Calculated properties

The point defect Au_Cd (site 1 of 4) in Mg3Cd4S6Se (space group Cm) (1 in 8) was studied in r²SCAN, where its net spin moment of the cell equals 1 μB and its largest spin moment on one atom equals 0.276 μB.